Formula & Space group & Functional & Optical anisotropy Δn & Refractive index & observed \\
\hline
RbLuHgSe3 & #63 & r2SCAN, of the electrons alone, at long wavelengths & 0.487 & 2.393 & - \\
high-pressure delta-vanadium pentoxide & - & r2SCAN, of the electrons alone, at long wavelengths & 0.837 & 2.844 & V2O5 (Pmmn): refractive index 2.42 \\
Cs2SnGeBr6 & #160 & r2SCAN, of the electrons alone & 0.021 & 2.490 & - \\
LiGeBr3 & #148 & r2SCAN, of the electrons alone, at long wavelengths & 0.092 & 2.152 & - \\
potassium tetrafluoroborate (KBF4) & #141 & r2SCAN, of the electrons alone, at long wavelengths & 0.018 & 1.326 & KBF4 (Pnma): size of the birefringence 0.001; KBF4 (avogadrite, Pnma): refractive index 1.3 (at 589 nm) \\
lanthanum oxyiodide (LaOI) & #129 & r2SCAN, of the electrons alone, at long wavelengths & 0.128 & 2.130 & - \\
K3AgSe2 & #167 & r2SCAN, of the electrons alone, at long wavelengths & 0.270 & 1.874 & - \\
Be(N3)Cl & #13 & r2SCAN, of the electrons alone, at long wavelengths & 0.281 & 1.712 & - \\
LaBi2O4Cl & #123 & r2SCAN, of the electrons alone & 0.171 & 2.291 & - \\
WMoO6 & #7 & r2SCAN, of the electrons alone, at long wavelengths & 0.372 & 2.344 & - \\
Ge2P2S6 & P21/c & r2SCAN, of the electrons alone, at long wavelengths & 0.416 & 2.554 & - \\
Na2AlBS4 & #13 & r2SCAN, of the electrons alone, at long wavelengths & 0.083 & 2.036 & - \\
Li2Br3O2(ClO2) & #2 & r2SCAN, of the electrons alone & 0.271 & 1.839 & - \\
RbScTe4 & #125 & r2SCAN, of the electrons alone, at long wavelengths & 1.577 & 3.317 & - \\
InAlTe2 & #31 & r2SCAN, of the electrons alone, at long wavelengths & 0.698 & 3.460 & - \\
thallium selenite (Tl2SeO3) & #8 & r2SCAN, of the electrons alone, at long wavelengths & 0.110 & 2.148 & - \\
BaCaCdSb2 & #36 & r2SCAN, of the electrons alone, at long wavelengths & 0.094 & 3.250 & - \\
K2PtS2 & Immm & r2SCAN, of the electrons alone, at long wavelengths & 0.847 & 2.240 & - \\
AcScO3 & #160 & r2SCAN, of the electrons alone, at long wavelengths & 0.041 & 2.005 & - \\
CaPb3Br8 & #215 & r2SCAN, of the electrons alone & 0.000 & 2.156 & - \\
gallium(III) sulfide (Ga2S3) & #59 & r2SCAN, of the electrons alone & 0.249 & 2.241 & Ga2S3 (β, monoclinic, Cc): size of the birefringence 0.0239 (single crystal) \\
RbNaBe2F6 & #1 & r2SCAN, of the electrons alone, at long wavelengths & 0.015 & 1.350 & - \\
rubidium hexafluorozirconate (Rb2ZrF6) & #164 & r2SCAN, of the electrons alone & 0.020 & 1.482 & - \\
BaPtS2 & P4/mbm & r2SCAN, of the electrons alone, at long wavelengths & 0.628 & 2.819 & - \\